We ran PBEsol on CdZn3SSe2Te (space group #6) and found that its average nearest-neighbor distance around Cd (CN = 4) is 2.602 Å and its average nearest-neighbor distance around Zn (CN = 4) is 2.480 Å.